r2SCAN+D3(BJ)-ATM predicts that orthorhombic O5Ta2 (space group Cmmm, No. 65) has a static k value of 149.6. When O5Ta2 (phase not stated) is measured, the static permittivity is 25 (bulk material).
DFT (PBEsol) predicts that orthorhombic PdTi5 (space group Cmmm, No. 65) has a cell volume per atom of 16.0 Å3/atom.
DFT (PBEsol) predicts that CdHg3Te4 (space group I-42m) has a Hill shear modulus of 14.16 GPa, an aggregate Young's modulus Y (VRH) of 38.18 GPa, a C11 of 52.70 GPa, a C12 of 36.44 GPa, a C13 of 36.44 GPa and a C33 of 52.61 GPa.
TPSSh predicts that monoclinic AcRb2Te4Y (space group P2/m, No. 10) has a computed minimum direct band gap of 2.215 eV.